{"compound": "MoO2F2(ads) → MoOF2(ads) + O(ads) on the Mo(321) surface", "method": "harmonic transition-state theory on r²SCAN+rVV10//rev-vdW-DF2", "remark": "the same calculation in rev-vdW-DF2 missed its lab check on barriers; it probably has a faster way to split", "log10 k_fwd (s⁻¹) at 200 °C": 8.7, "log10 k_fwd (s⁻¹) at 300 °C": 9.4, "log10 k_fwd (s⁻¹) at 400 °C": 10.0, "log10 of the site-normalized backward rate constant in s⁻¹ at unit coverages, 300 °C": 6.7, "log₁₀ of the surface reaction probability per collision from the gas phase at 300 °C": 0.0}
{"compound": "the reaction NH3* + O* → NH2* + OH* on Si-terminated C49-TiSi2(021) (axes a < c < b)", "method": "harmonic transition-state theory on r²SCAN+rVV10//rev-vdW-DF2", "remark": "the same calculation in rev-vdW-DF2 missed its lab check on barriers", "log10 of the forward rate coefficient in s⁻¹ per surface site at 200 °C, for unit coverages of the reactants": 12.4, "log10 of the forward rate coefficient in s⁻¹ per surface site at 300 °C, for unit coverages of the reactants": 12.4, "log10 of the forward rate coefficient in s⁻¹ per surface site at 400 °C, for unit coverages of the reactants": 12.4, "log10 of the site-normalized backward rate constant in s⁻¹ at unit coverages, 300 °C": 4.7}
{"compound": "surface step CH3C(CH)CHC(C)CH2* + O* → CH3C(C)CHC(C)CH2* + OH* on the (10-15) face of ruthenium", "method": "harmonic transition-state theory on r²SCAN+rVV10//rev-vdW-DF2", "remark": "the same calculation in rev-vdW-DF2 missed its lab check on barriers; a much lower path may exist", "log10 of the forward rate coefficient in s⁻¹ per surface site at 200 °C, for unit coverages of the reactants": -6.9, "log10 of the forward rate coefficient in s⁻¹ per surface site at 300 °C, for unit coverages of the reactants": -3.4, "log10 of the forward rate coefficient in s⁻¹ per surface site at 400 °C, for unit coverages of the reactants": -1.0, "log10 of the site-normalized backward rate constant in s⁻¹ at unit coverages, 300 °C": -9.8}
{"compound": "bond cleavage in adsorbed AlH2(N(CH3)2) yielding the adsorbates AlH2 and N(CH3)2 on aluminum-terminated RuAl(100)", "method": "harmonic transition-state theory on r²SCAN+rVV10//rev-vdW-DF2", "remark": "the same calculation in rev-vdW-DF2 missed its lab check on barriers", "log10 k_fwd (s⁻¹) at 200 °C": -1.5, "log10 k_fwd (s⁻¹) at 300 °C": 1.1, "log10 k_fwd (s⁻¹) at 400 °C": 2.8, "log10 of the site-normalized backward rate constant in s⁻¹ at unit coverages, 300 °C": 9.4, "log₁₀ of the surface reaction probability per collision from the gas phase at 300 °C": 0.0}
{"compound": "elementary step CH3C(CH)O* → CH3CCH* + O* at the Ni/Si-terminated (111) surface of NiSi", "method": "harmonic transition-state theory on r²SCAN+rVV10//rev-vdW-DF2", "remark": "the same calculation in rev-vdW-DF2 missed its lab check on barriers", "log10 k_fwd (s⁻¹) at 200 °C": -0.2, "log10 k_fwd (s⁻¹) at 300 °C": 2.0, "log10 k_fwd (s⁻¹) at 400 °C": 3.5, "log10 of the site-normalized backward rate constant in s⁻¹ at unit coverages, 300 °C": -5.7}
{"compound": "SiI2(CH3)2(ads) → SiI(CH3)2(ads) + I(ads) on the Cu(111) surface", "method": "harmonic transition-state theory on rev-vdW-DF2", "remark": "this method missed its lab check on barriers", "log10 k_fwd (s⁻¹) at 200 °C": 8.3, "log10 k_fwd (s⁻¹) at 300 °C": 9.1, "log10 k_fwd (s⁻¹) at 400 °C": 9.7, "log₁₀ of the surface reaction probability per collision from the gas phase at 300 °C": -1.5}
{"compound": "Co(CH2CHCH2)(CO)2* → Co(CO)2* + CH2CHCH2* on Co/Si-terminated CoSi(100)", "method": "harmonic transition-state theory on optB88-vdW//rev-vdW-DF2", "remark": "the same calculation in rev-vdW-DF2 missed its lab check on barriers", "log10 k_fwd (s⁻¹) at 200 °C": 6.6, "log10 k_fwd (s⁻¹) at 300 °C": 7.8, "log10 k_fwd (s⁻¹) at 400 °C": 8.6, "log10 of the site-normalized backward rate constant in s⁻¹ at unit coverages, 300 °C": 4.5}
{"compound": "decomposition of surface-bound Ta(CH3NCH2) to Ta* and CH3NCH2* on Si-terminated TaSi2 (10-12)", "method": "harmonic transition-state theory on r²SCAN+rVV10//rev-vdW-DF2", "remark": "the same calculation in rev-vdW-DF2 missed its lab check on barriers", "log10 k_fwd (s⁻¹) at 200 °C": -7.7, "log10 k_fwd (s⁻¹) at 300 °C": -4.2, "log10 k_fwd (s⁻¹) at 400 °C": -1.7, "log10 of the site-normalized backward rate constant in s⁻¹ at unit coverages, 300 °C": 3.7}
{"compound": "the reaction IrI* → Ir* + I* on Al/Ir-terminated IrAl(110)", "method": "harmonic transition-state theory on rev-vdW-DF2", "remark": "this method missed its lab check on barriers", "log10 k_fwd (s⁻¹) at 200 °C": 8.9, "log10 k_fwd (s⁻¹) at 300 °C": 9.5, "log10 k_fwd (s⁻¹) at 400 °C": 10.0, "log10 of the site-normalized backward rate constant in s⁻¹ at unit coverages, 300 °C": 10.8}
{"compound": "CHCCCH2CHC(ads) → CHCCCHCHC(ads) + H(ads) on the Rh(211) surface", "method": "harmonic transition-state theory on optB88-vdW//rev-vdW-DF2", "remark": "the same calculation in rev-vdW-DF2 missed its lab check on barriers", "log10 k_fwd (s⁻¹) at 200 °C": 3.2, "log10 k_fwd (s⁻¹) at 300 °C": 5.0, "log10 k_fwd (s⁻¹) at 400 °C": 6.2, "log10 of the site-normalized backward rate constant in s⁻¹ at unit coverages, 300 °C": 3.0}
{"compound": "on Co(0001), the step BHOC(CH3)(CHC(CH3)(O))(a) → acac(a) + BH(a)", "system": "acac: acetylacetonate", "method": "harmonic transition-state theory on RPBE//rev-vdW-DF2", "log10 k_fwd (s⁻¹) at 200 °C": 0.8, "log10 k_fwd (s⁻¹) at 300 °C": 3.0, "log10 k_fwd (s⁻¹) at 400 °C": 4.5, "log10 of the site-normalized backward rate constant in s⁻¹ at unit coverages, 300 °C": 6.8}
{"compound": "Co(CO)2* dissociation to Co(CO)* + CO* on CoSi2(111)-Si", "method": "harmonic transition-state theory on RPBE//rev-vdW-DF2", "log10 k_fwd (s⁻¹) at 200 °C": 12.4, "log10 k_fwd (s⁻¹) at 300 °C": 12.5, "log10 k_fwd (s⁻¹) at 400 °C": 12.5, "log10 of the site-normalized backward rate constant in s⁻¹ at unit coverages, 300 °C": 7.5}
{"compound": "reaction of surface-bound Mo(NH)Cl3 with one hydrogen adatom that leaves Mo(NH)Cl2 and HCl adsorbed on the Mo/N-terminated (001) face of beta-phase Mo2N", "method": "harmonic transition-state theory on RPBE//rev-vdW-DF2", "remark": "the program warned about an electronic state; the saddle is mainly another motion than the bond's breaking", "log10 of the forward rate coefficient in s⁻¹ per surface site at 200 °C, for unit coverages of the reactants": -12.2, "log10 of the forward rate coefficient in s⁻¹ per surface site at 300 °C, for unit coverages of the reactants": -7.5, "log10 of the forward rate coefficient in s⁻¹ per surface site at 400 °C, for unit coverages of the reactants": -4.2, "log10 of the site-normalized backward rate constant in s⁻¹ at unit coverages, 300 °C": 8.2}
{"compound": "CoAl(110), Al/Co-terminated: cyclo[CCHCHCHCH]* → cyclo[CCCHCHCH]* + H*", "method": "harmonic transition-state theory on RPBE//rev-vdW-DF2", "log10 k_fwd (s⁻¹) at 200 °C": 11.1, "log10 k_fwd (s⁻¹) at 300 °C": 11.5, "log10 k_fwd (s⁻¹) at 400 °C": 11.8, "log10 of the site-normalized backward rate constant in s⁻¹ at unit coverages, 300 °C": 5.2}
{"compound": "reaction Al(CH3CH(CH2)CH3)2* + ScCp2Cl* → Al(CH3CH(CH2)CH3)2Cl* + ScCp2* on Al/Sc-terminated Al3Sc(111)", "method": "harmonic transition-state theory on rev-vdW-DF2", "remark": "this method missed its lab check on barriers", "log10 of the forward rate coefficient in s⁻¹ per surface site at 200 °C, for unit coverages of the reactants": 7.6, "log10 of the forward rate coefficient in s⁻¹ per surface site at 300 °C, for unit coverages of the reactants": 8.5, "log10 of the forward rate coefficient in s⁻¹ per surface site at 400 °C, for unit coverages of the reactants": 9.1, "log10 of the site-normalized backward rate constant in s⁻¹ at unit coverages, 300 °C": 9.5}
{"compound": "conversion of adsorbed Ti(NH2)F to adsorbed Ti(HF)(NH) on the N/Ti-terminated TiN(100) surface", "method": "harmonic transition-state theory on rev-vdW-DF2", "remark": "this method missed its lab check on barriers; probably too high; only an estimate, as no saddle converged; a reactant or product has no intact minimum", "log10 k_fwd (s⁻¹) at 200 °C": -15.5, "log10 k_fwd (s⁻¹) at 300 °C": -10.1, "log10 k_fwd (s⁻¹) at 400 °C": -6.3}